Simulation summary

When solute P at the Σ9 (111)/(-1-15) asymmetric grain boundary ([1-10] tilt axis) in fcc copper (A = 1.00 nm² per solute) is calculated with r2SCAN meta-GGA (remark: this method missed its lab check), the ΔE_seg for the most stable segregation site, bulk Cu substitutional reference (negative = attractive) is -0.50 eV.

We ran r2SCAN meta-GGA on Rh at the Cu/TiN coincidence phase boundary with (111) planes facing each other and N-terminated TiN (substitution at the most open Cu site, coverage one solute per 0.66 nm², 4 and 3 surface cells matched, relative rotation 30°, TiN strained -2.4% and -2.4%) (remark: not checked against measurements; an idealized interface, with no sites tried inside the TiN) and found that its solute binding energy relative to a substitutional site in bulk Cu, negative if bound is 0.02 eV.